DFT results

| compound | symmetry | theory | electronic mean free path ℓ at room temperature calculated with r²SCAN [nm] |
|---|---|---|---|
| Ta$_{3}$MoTc$_{3}$ | Cmmm | phonons alone in r²SCAN, at 300 K | 34.8 |
| LuHfInN | P6$_{3}$mc | phonons alone in r²SCAN, at 300 K | 15.9 |
| KBaAu4 | P6/mmm | phonons alone in r²SCAN, at 300 K | 13.7 |
| Ni$_{2}$BeZn | P4/mmm | phonons alone in r²SCAN, at 300 K | 23.3 |
| Pd$_{4}$Au$_{3}$In | I4/mmm | phonons alone in r²SCAN, at 300 K | 32.8 |
| Pt4ZnSi3 | Pmn21 | phonons alone in r²SCAN, at 300 K | 7.9 |
| Pm$_{2}$BiI$_{2}$ | R$\bar{3}$m | phonons alone in r²SCAN, at 300 K | 7.3 |
| ScNbB$_{4}$ | Immm | phonons alone in r²SCAN, at 300 K | 27.5 |
| ScMgB$_{4}$ | P6/mmm | phonons alone in r²SCAN, at 300 K | 16.2 |
| HoPdGa | Pnma | phonons alone in r²SCAN, at 300 K | 4.2 |
| Ti$_{3}$Fe$_{2}$Ru | P$\bar{3}$m1 | phonons alone in r²SCAN, at 300 K | 35.8 |
| beta″-MgAl$_{3}$ | - | phonons alone in r²SCAN, at 300 K | 19.3 |
| Mg5Hg3 | P63/mcm | phonons alone in r²SCAN, at 300 K | 13.3 |
| YCoC2 | Amm2 | phonons alone in r²SCAN, at 300 K | 5.4 |
| CoNi$_{3}$Be$_{5}$ | P3m1 | phonons alone in r²SCAN, at 300 K | 14.3 |
| Ti5CdB8 | P-6m2 | phonons alone in r²SCAN, at 300 K | 19.0 |
| Zr2BeBN | R3m | phonons alone in r²SCAN, at 300 K | 21.5 |
| Rh$_{3}$Sn$_{2}$Bi | P$\bar{6}$2m | phonons alone in r²SCAN, at 300 K | 12.8 |
| Hf2ZrC3 | P-3m1 | phonons alone in r²SCAN, at 300 K | 22.5 |
| CaRh$_{3}$Ga$_{2}$ | P6/mmm | phonons alone in r²SCAN, at 300 K | 7.0 |
| TiVB$_{2}$ | Pmma | phonons alone in r²SCAN, at 300 K | 7.3 |
| RbCo$_{2}$As$_{2}$ | I4/mmm | phonons alone in r²SCAN, at 300 K | 11.2 |
| VOs3B8 | P63/mmc | phonons alone in r²SCAN, at 300 K | 14.3 |
| Y$_{2}$Cu$_{3}$Ga$_{5}$ | P4mm | phonons alone in r²SCAN, at 300 K | 8.5 |